Compound  Case  Method  Remark  Core-level Al 2p3/2 binding energy (from the vacuum level of the adsorbate-free surface, calibrated to one measured line) [eV]
bare α-Al2O3 (0001) substrate  surface Al atom (bonded to 3 O, and to N of the adsorbate; 0.3 Å above the adsorbate-free surface's top heavy atom) beside intact adsorbed SiH2(NEt2)2, coverage 0.73 per nm²  r2SCAN ΔSCF on r2SCAN+rVV10 geometries  its lab check passed, but had no case like this; partly dissociated, with a bond stretched by over 18%; its calibration, in a metal, may not carry over  77.81